Calculated properties

At the DFT (r2SCAN) level, a Zn atom (bonded to 4 O at 1.97 to 2.05 Å) in gallium zinc oxide (amorphous, 1 Ga per 1 Zn) (defect-free, melt-quenched sample 6) (remark: such values missed their lab check; a learned potential made the glass) shows a ⁶⁷Zn quadrupole coupling constant (C_Q) of -14.4 MHz and a η_Q of 0.56.
At the HSE06 on r2SCAN geometries level, a Zn atom (bonded to 4 O; 3.77 Å from the defect) at an O vacancy with one H 4.0 Å away (charge -1; as H on metal; the missing O was bonded to 1 Ga and 2 Zn; the metals nearest to the vacant site are Zn at 1.4 Å, Zn at 1.7 Å, Ga at 2.1 Å, Ga at 3.1 Å and Zn at 3.2 Å) in amorphous Ga-Zn oxide (Ga:Zn = 1:2) (remark: such values missed their lab check; a learned potential made the glass; metals trap two of the electrons, and in HSE06 such forms are almost never as stable as charge +1) shows a ⁶⁷Zn quadrupole coupling constant (C_Q) of 15.4 MHz.
According to DFT (r2SCAN), a Zn atom (bonded to 4 O; 3.05 Å from the defect) at interstitial H (charge -1; as a hydroxyl; nearest metals Zn at 2.4 Å, Zn at 2.5 Å, Zn at 2.7 Å, Zn at 2.8 Å and In at 2.8 Å) in amorphous In-Zn oxide (In:Zn = 1:5) (remark: such values missed their lab check; a learned potential made the glass; it may ionize in a larger cell; metals trap two of the electrons, and in HSE06 such forms are almost never as stable as charge +1; includes a lasting rearrangement of the glass) has a ⁶⁷Zn quadrupole coupling constant (C_Q) of -27.6 MHz and a η_Q of 0.09.
At the HSE06 on r2SCAN geometries level, a Zn atom (neighbours O at 1.90, 1.92 and 1.92 Å; nearest metal Zn at 3.12 Å; 2.57 Å from the defect) at an O vacancy (charge +2; the missing O was bonded to 1 Ga and 3 Zn; nearest metals Zn at 2.0 Å, Zn at 2.4 Å, Zn at 2.6 Å, Ga at 2.6 Å and Zn at 3.0 Å) in amorphous Ga-Zn oxide (Ga:Zn = 1:5) (remark: such values missed their lab check; a learned potential made the glass) shows a ⁶⁷Zn quadrupole coupling constant (C_Q) of 49.6 MHz and a η_Q of 0.08.
At the HSE06 on r2SCAN geometries level, a Zn atom (bonded to 4 O; 3.75 Å from the defect) at an O vacancy (charge +2; the missing O was bonded to 2 In and 2 Zn; nearest metals In at 2.4 Å, In at 2.4 Å, Zn at 2.6 Å, Zn at 3.4 Å and Zn at 3.5 Å) in amorphous In-Ga-Zn-O (In:Ga:Zn = 2:1:3) (remark: such values missed their lab check; a learned potential made the glass) shows a ⁶⁷Zn quadrupole coupling constant (C_Q) of 21.8 MHz.
According to DFT (r2SCAN), a Zn atom (bonded to 4 O at 1.89 to 2.07 Å) in amorphous In-Zn oxide (In:Zn = 1:2) (defect-free, quenched sample 6) (remark: such values missed their lab check; a learned potential made the glass) has a ⁶⁷Zn quadrupole coupling constant (C_Q) of 27.4 MHz and a η_Q of 0.69.
According to DFT (r2SCAN), a Zn atom (bonded to 4 O; 2.46 Å from the defect) at an O vacancy (charge 0; the missing O was bonded to 1 In and 3 Zn; nearest metals Zn at 1.5 Å, Zn at 1.5 Å, In at 2.1 Å, Zn at 2.5 Å and Zn at 3.0 Å) in indium zinc oxide (amorphous, 1 In per 3 Zn) (remark: such values missed their lab check; a learned potential made the glass; it may ionize in a larger cell; the sign means little, as η is near 1) has a ⁶⁷Zn quadrupole coupling constant (C_Q) of -23.5 MHz and a η_Q of 0.97.